Simulation summary

Calculations on gaseous TiFCl2 (name: dichlorofluorotitanium) with binary-encounter-Bethe (BEB) theory on Hartree-Fock orbitals with an ωB97M-V threshold (remark: not checked against measurements) yield a total electron ionization cross section at 10 eV of 0.0189 Å², a total electron ionization cross section at 12 eV of 0.119 Å², a total electron ionization cross section at 15 eV of 0.913 Å² and a total electron ionization cross section at 20 eV of 3.16 Å². Calculations on silver replacing silicon in 3C-silicon carbide [F-43m, #216] (net spin 3 μB at charge 0 and 2 μB at charge -1) with DD-r2SCAN (remark: the spin is unsure; such values missed their lab check) yield a PL FWHM (0 K, electron capture, initial charge 0) of 0.33 eV and an emission bandwidth at 0 K for hole capture by a center of charge -1 of 0.33 eV.